At the HSE06 on r²SCAN geometries level, an O atom (bonded to 2 In and 1 Ga; 3.19 Å from the defect) at an O vacancy holding one H (charge +1; as H on metal; the missing O was bonded to 2 In, 1 Ga and 1 Zn; nearest metals Ga at 1.8 Å, In at 2.2 Å, In at 2.6 Å, Zn at 3.6 Å and Zn at 3.7 Å) in InGaZnO₄ in a low-density amorphous state at 5.53 g/cm³ (remark: such values missed their lab check; a learned potential made the glass; includes a lasting rearrangement of the glass) shows a quadrupole coupling C_Q of ¹⁷O of 3.66 MHz.